methylated amorphous SiO₂ with 2.8 × 10¹⁴ Si-CH₃/cm² and 1.4 × 10¹⁴ OH/cm² (SiOCH model), bis(dimethylamino)dimethylsilane adsorbed, 1.45 nm² cell | optB88-vdW//r2SCAN+rVV10 (remark: not checked against measurements; one patch of a glass that a learned potential made; the slab may have a lower form) | molecular adsorption energy (negative if bound): -1.10 eV
YF₃(010) surface, reaction Y(OCH3)2* + F* + CH3OH(g) → Y(OCH3)3* + HF(g) at a top Y atom (originally bonded to 8 F), 1.66 nm² cell | rev-vdW-DF2//r2SCAN+rVV10 (remark: not checked against measurements; a state may be metastable) | reaction energy of the ligand's uptake: 0.89 eV